[r2SCAN on HSE06 geometries] diamond cubic Si, C interstitial defect neighboring a Sn substitutional, charge -1, spin 1/2, about Cs symmetry, nucleus: C with 3 Si at 1.76 to 1.79 Å, part of the defect, 1.76 Å from the atom with the most spin (remark: probably depends on the cell's size; in a test radical the isotropic part was over 25% off the all-electron value): A_iso(¹³C) = 3.22 MHz, dipolar ¹³C hyperfine coupling constant T (A∥ = a_iso + 2T) = 0.98 MHz
[ωB97X-D3(BJ)] gaseous WO2(OMe)2, name: dimethoxodioxotungsten: center-to-ligand d_min(W–O) = 1.707 Å, longest W–O distance from the central atom to a ligand = 1.864 Å, smallest oxygen–tungsten–oxygen angle = 109 °, ∠(O–W–O)_max = 110 °
[B2GP-PLYP-D3(BJ)//ωB97X-D3(BJ)] the gas-phase dissociative electron attachment e⁻ + InFBr2 → InFBr⁻ + Br (remark: not checked against measurements): 0 K thermochemical threshold energy = -0.17 eV
[r2SCAN with spin–orbit coupling + Boltzmann transport with a constant mean free path] Lu-Zn compound LuZn₂ (Imma, No. 74), r2SCAN-optimized geometry with lattice parameters a < b < c (remark: not checked against measurements): orbital magnetoresistance with the field perpendicular to the current (three-axis average, field × mean free path = 100 T nm) = 1.1 %, orbital magnetoresistance with the field perpendicular to the current (three-axis average, field × mean free path = 1000 T nm) = 27 %, relative resistivity change from orbital motion in a longitudinal magnetic field, averaged over three axes at Bℓ = 100 T nm = 0.41 %, relative resistivity change from orbital motion in a longitudinal magnetic field, averaged over three axes at Bℓ = 1000 T nm = 9.9 %
[rev-vdW-DF2] dissociation of adsorbed cyclo[CH(SiCl₃)CHCHCHCH] into adsorbed Cp and SiCl₃ on Si-terminated RhSi(011) (MnP structure, axes b < a < c) (remark: this method missed its lab check): intrinsic activation energy of the surface step, from the adsorbed reactant = 1.63 eV, energy of the activated complex relative to the reactant in the gas phase = -0.11 eV
[DD-RSH-CAM] rhombohedral YOF, S-for-O substitution: nearest-neighbour S–Y distance, charge state -4 = 2.53 Å, off-center displacement of S (charge state -4) = 0.34 Å
[r2SCAN-D4//ωB97X-D3(BJ)] dissociative electron ionisation of an isolated GeH₃(OH) molecule giving neutral GeH₂(OH), H⁺ and 2 outgoing electrons (remark: not checked against measurements): 0 K thermochemical threshold energy = 16.98 eV
[transition-state theory on rev-vdW-DF2//r2SCAN+rVV10] Si₀.₅Ge₀.₅(100) (2×1) reconstruction with one F on each atom of the dimers, etch step (*Ge)2(*SiF)GeF + HF(g) → (*Ge)2GeF2 + *SiHF (HF breaking the Ge-Si dimer bond), simulation cell with a 1.22 nm² cross-section parallel to the surface (remark: r2SCAN+rVV10 missed its lab check on barriers; one random arrangement of the alloy): common logarithm of the reaction frequency per free site in s⁻¹ at 25 °C, gas supplied at 1 Torr = -14.3, common logarithm of the reaction frequency per free site in s⁻¹ at 250 °C, gas supplied at 1 Torr = -6.8, common logarithm of the reaction frequency per free site in s⁻¹ at 600 °C, gas supplied at 1 Torr = -2.7, log10 of the unimolecular rate constant in s⁻¹ at 25 °C, adsorbed state to transition state = -9.4, log10 of the unimolecular rate constant in s⁻¹ at 250 °C, adsorbed state to transition state = 0.2, log10 of the unimolecular rate constant in s⁻¹ at 600 °C, adsorbed state to transition state = 5.4
[r²SCAN] densified a-SiO₂ with one extra Li atom, q = 0 e, averaged over the simulation cells (remark: the glass is a bond-switching model; charge or spin leaves the guest in some cells): Bader net charge q_B of Li at the top of the migration barrier = 0.93 e, net spin moment at the transition state of migration = 1 μB, d_NN(Li) at the migration transition state = 1.94 Å, elastic strain energy of the glass network at the migration transition state = 3.54 eV
[scalar-relativistic r2SCAN] two-atom system of uncharged Ca and Y in free space, collision: head-on, energy: CM frame, electronic state: lowest found (remark: not checked against measurements): closest-approach distance at 1000 eV = 0.560 Å, closest-approach distance at 3000 eV = 0.3841 Å
[RPBE//r2SCAN+rVV10] (0001) face of alpha-quartz SiO₂ bearing 9.7 geminal silanols per square nanometer, etch step (*O)SiF3 + HCl(g) + H2O(g) → *OH + H2O(g) + SiClF3(g) (HCl breaking the last Si-O back bond, with H2O as the proton's relay; once the site has reacted with 1 HF), computational cell spanning 1.44 nm² in the surface plane (remark: r2SCAN+rVV10 missed its lab check on barriers; a proton is already shared or passed in the adsorbed state): E_act (adsorbed reactants → TS) = 1.94 eV
[DD-r2SCAN] ZB InP, H interstitial defect, most stable geometry for each charge state: lowest eigenvalue of the elastic dipole tensor in charge state +1, with the Fermi level at the VBM (positive for lattice expansion) = 5.2 eV, elastic dipole P_mid (intermediate eigenvalue, positive for outward expansion of the crystal), charge +1, E_F = VBM = 5.2 eV, highest elastic dipole principal value for the defect with charge +1, Fermi level at the top of the valence band (expansion positive) = 8.2 eV
[HSE06 on r2SCAN+rVV10 geometries] Ti-alloyed polar Pca2₁ HfO₂ with Ti on 25% of cation sites, zero pressure, one Hf₂₄Ti₈O₆₄ SQS (remark: not checked against measurements): theoretical band gap (counting any defect levels) = 4.3 eV
[LAK] YRh3C (Pm-3m), r2SCAN structure: G/A (ballistic) across (001) = 0.118 ×10¹⁵ S/m², G/A (ballistic) across (110) = 0.103 ×10¹⁵ S/m², G/A (ballistic) across (111) = 0.104 ×10¹⁵ S/m²
[HISS] ordinary near-interfacial Si–Si bond in a SiO₂-on-Si₀.₇₅Ge₀.₂₅(001) stack (Si₀.₇₅Ge₀.₂₅ strained to a_∥ = a_Si), 1.6 Å into the Si0.75Ge0.25 from interface 1, total charge 0, reaction: Si-Si + H2 → Si-H + H-Si (remark: one path at one site in one model; not checked against measurements): barrier height for the reverse reaction = 1.92 eV
[ωB97M-V without VV10//ωB97X-D3(BJ)] gaseous SiF(SH), name: fluoro(sulfanyl)silicon (remark: not checked against measurements): mean electronic polarisability at zero frequency = 7.84 Å³
[HSE06 ΔSCF on r2SCAN+rVV10 geometries] a-InGaZnO₄ functionalized with OH at 6.9 groups/nm², surface In atom (bonded to 4 O, and to 2 F of the adsorbate; 1.3 Å below the adsorbate-free surface's top heavy atom) beside intact adsorbed MoF6, adsorbate coverage of 0.86 per nm² (remark: its lab check passed, but had no case like this; one small patch, and a learned potential made the glass; the surface is metastable, as it has a lower form; its calibration, in a metal, may not carry over; at best metastable, as a reacted form is lower; a bond of the surface opens): binding energy E_b of the indium 3d5/2 level with respect to the vacuum level of the surface without adsorbates (calibrated to one measured line) = 449.84 eV
[r²SCAN] heavily doped SiGe (F-43m) with 3.12% substitution of Ge by In ([In] = 7.3×10²⁰ cm⁻³), ordered alloy, periodic dopants in charge state q = 0, undoped lattice parameters from r2SCAN, w/o SOC (remark: not checked against measurements): Fermi level position below the valence band maximum = 0.276 eV, E_CBM − E_F = 0.946 eV
[harmonic transition-state theory on rev-vdW-DF2] the reaction HN(CH3)2* → N(CH3)2* + H* on W(110) (remark: this method missed its lab check on barriers): log10(k_f/s⁻¹) at 200 °C = 7.1, log10(k_f/s⁻¹) at 300 °C = 8.2, log10(k_f/s⁻¹) at 400 °C = 9.0, 300 °C reverse rate constant per site at unit coverages, log10(k/s⁻¹) = 0.5, log10 of the reactive sticking coefficient at 300 °C = 0.0
[HSE06 on r2SCAN geometries] amorphous In-Ga-Zn oxide (In:Ga:Zn = 4:1:1), 102 O atoms, defect-free, quenched sample 3 (remark: such values missed their lab check; a learned potential made the glass): site-averaged absolute value of C_Q for ¹⁷O (all O sites) = 3.41 MHz, mean absolute value of C_Q (e²qQ/h) for ¹⁷O at the 34 sites bound to 3 metal centres = 5.00 MHz, mean absolute value of C_Q (e²qQ/h) for ¹⁷O at the 67 sites bound to 4 metal centres = 2.63 MHz
[r²SCAN] one N atom replacing one O atom in amorphous In-Ga oxide (In:Ga atomic ratio 3:1), charge +1, as N bonded to an O, with O bonded to In at 2.18 Å, In at 2.58 Å, and N bonded to In at 2.11 Å, In at 2.16 Å, In at 2.23 Å (remark: a learned potential made the glass): d(O–N) = 1.496 Å, ω_max of the defect (harmonic, host fixed) = 798 1/cm, Bader charge on that O atom = -0.88 e, Bader charge on that N atom = -0.85 e
[transition-state theory on r2SCAN+rVV10] amorphous Si3N4 with 4.3 NH2 and 4.3 NH per nm², carrying the product of Ru(chd)(CO)3 → Ru(chd)(CO)2* + CO, reaction Ru(chd)(CO)2* + H2 → Ru(chd)(CO)2(H2) (which leaves the surface), 1.16 nm² supercell, gas pressure 10 Pa (remark: not checked against measurements; its edge-sharing tetrahedra may be unusually reactive; one patch of a glass that a learned potential made; the slab has a lower form): activation energy for reaction out of the adsorbed state from the Arrhenius equation at 250 °C = 0.84 eV, log10 of the pre-exponential factor for the reaction from the adsorbed state in s⁻¹ at 250 °C = 12.4, log10[k(250 °C)/s⁻¹] for the adsorbed precursor state reacting = 4.3, log10 k_r (reverse reaction, k_r in s⁻¹) at 250 °C = 8.6, activation energy from the local Arrhenius slope for gaseous product desorption at 250 °C = 0.56 eV, log₁₀ of the Arrhenius prefactor for desorption of the gaseous reaction product, in s⁻¹, at 250 °C = 17.7
[LDA] HfO₂ with the monoclinic P21/c structure, Al acceptors on 6.25% of the cation sublattice, O-site vacancies (1.56%) providing charge compensation, -1% biaxial strain relative to the polar phase's (111) plane, lowest-energy orientation for this phase, one Hf₃₀Al₂O₆₃ SQS cell (remark: not checked against measurements; the monoclinic phase is strongly distorted): direction-averaged clamped-strain static permittivity = 22.0, clamped static ε_⊥, with the long axis at approx. 55° and the twofold axis at approx. 55° to the film normal and the normal within its acute angle = 20.7, direction-averaged optical permittivity = 4.89, lowest principal static κ at fixed strain = 15.6, intermediate principal low-frequency dielectric constant at constant strain, ionic plus electronic = 21.8, highest principal component of the static clamped-strain permittivity = 28.5
[PBE0-D3(BJ) on r2SCAN+rVV10 geometries] amorphous SiC:H dielectric whose H atomic fraction is 42% (represented by Si₄₀C₄₄H₆₀), reaction Si-H + HCl → Si-Cl + H2 of one molecule with one Si-H bond, avg. over 3 typical bond sites (remark: barely checked against measurements; the glass is a bond-switching model; probably about 0.2 eV too low, to judge by coupled cluster on molecules): reaction barrier measured from the free molecule and the empty glass = 1.65 eV, energy barrier relative to the most stable pre-reaction complex at the bond = 1.59 eV
[HSE06 on r2SCAN geometries] non-crystalline In-Ga oxide of metal composition In:Ga = 1:5, O atom (bonded to 3 Ga at 1.84 to 1.95 Å) (the lower in coupling of 2 such), quenched, defect-free, sample ID 2 (remark: such values missed their lab check; a learned potential made the glass): ¹⁷O C_Q = 4.98 MHz
[r2SCAN+rVV10] a 6-atom Ir cluster on Ag(111), lowest form found, unreacted with the surface (remark: this method missed its lab check): binding energy per atom relative to isolated adatoms (positive = bound) = 2.15 eV, E_f/atom, referenced to the bulk metal = 2.14 eV, energy released per atom on forming the adsorbed cluster from free gas-phase atoms (positive if exothermic) = 5.44 eV, energy to split into supported clusters of 4 and 2 atoms = 3.34 eV, energy to split into supported clusters of 3 and 3 atoms = 4.14 eV
[rev-vdW-DF2] CNH₂ adsorbed on the Ru(10-11) surface: total net Bader charge summed over the adsorbate atoms = -0.45 e, adsorption-induced work function change at a coverage of one adsorbate per 0.93 nm² = -0.76 eV, maximum harmonic vibrational wavenumber of the adsorbate = 3449 1/cm
[r²SCAN] Sc-site Ta at the [001] symmetric tilt Σ5 (210) boundary in the L1₂ intermetallic Al₃Sc, one segregated atom for every 1.12 nm² of boundary (remark: not checked against measurements): energy of the solute at its most stable segregation site minus that on a substitutional site in bulk Al₃Sc = -0.14 eV
[GGA-PBEsol] NbSi2 (P6222), Si vacancy (remark: the same calculation in r2SCAN missed its lab check on diffusion in compounds): migration barrier in the basal plane = 0.52 eV, sum of defect formation energy and basal-plane migration barrier, stoichiometric crystal at 300 °C = 3.02 eV, c-axis migration barrier = 0.84 eV, E_a of diffusion along [001], formation energy included, stoichiometric material at 300 °C = 3.34 eV
[a collision-limit estimate on ωB97M(2)//PBE0-D3(BJ) with Lindemann falloff] the gas-phase reaction cyclo[C(CH2CH3)CH2CH2CH2CH] → cyclo[C(CH2)CH2CH2CH2CH] + CH3 (remark: not checked against measurements): log10 of an upper bound on the rate constant in s⁻¹ at 300 °C, in 100 Pa of N₂ = -10.4
[ωB97M-V/SMD//B3LYP-D4 with no outer waters] aqueous conversion of [MoOF(OH)3]⁻ (distorted square pyramidal, doublet) to [MoOF(OH)3(H2O)]⁻ (octahedral, doublet), balanced with H2O(l) (remark: not checked against measurements): standard Gibbs free energy change at 25 °C = 15.4 kJ mol⁻¹
[transition-state theory on rev-vdW-DF2//r2SCAN+rVV10] clean Co(0001), reaction [C5H14NSi]* + Hf(NMe2)4 → NMe2* + [C5H14NSi]Hf(NMe2)3* (Hf(NMe2)4 = tetrakis(dimethylamido)hafnium) at a full inhibitor layer of (dimethylamino)trimethylsilane (bound by SiMe3(NMe2) → SiC5H14N* + ½ H2; 2.0 per nm²), less one molecule per cell,, 1.47 nm² supercell, gas pressure 10 Pa (remark: not checked against measurements; a structure isn't fully relaxed; from a constrained structure, not a true saddle; with estimated vibrations): log10[k(250 °C)/s⁻¹] for the adsorbed precursor state reacting = -10.3